F-43m CdS(110) on Cmc21 BaMgF4(010) / r²SCAN+rVV10 / work of interfacial separation 0.668 J m⁻² / minimum interfacial distance 2.38 Å / interface dipole (ID) 0.829 eV
rhombohedral KSmS2(10-14) on tetragonal barium titanate (110), coincidence cell 2 / r²SCAN+rVV10 / work of interfacial separation 1.00 J m⁻² / minimum interfacial distance 2.27 Å / interface dipole (ID) 0.490 eV
Fm-3m Pt(100) on F-43m BN(110) / r²SCAN+rVV10 (remark: this method failed a lab check: work of separation) / work of interfacial separation 1.99 J m⁻²
Pnma GdScO3(001) on I-42d CuInSe2(110) / r²SCAN+rVV10 / work of interfacial separation 1.20 J m⁻² / minimum interfacial distance 2.00 Å / interface dipole (ID) -1.10 eV